Computed values

At the a mean-field microkinetic model on optB88-vdW//rev-vdW-DF2 (worse than guessing on published processes) level, thermal atomic layer deposition of iridium from [Ir(C<sub>2</sub>H<sub>4</sub>)<sub>2</sub>(acac)] and H<sub>2</sub> on the Ir(111) surface (doses: 10 Pa for 2 s then 100 Pa for 10 s, with 5 s purges, acac: acetylacetonate) (remark: this model missed its lab check; the model has no sink for the precursor's carbon, so any that stays limits growth; unlimited, CVD-like growth from an endless supply of gas, with solid C favoured) shows a net growth per cycle (GPC) of Ir at 400 °C of 3.3 atoms/nm².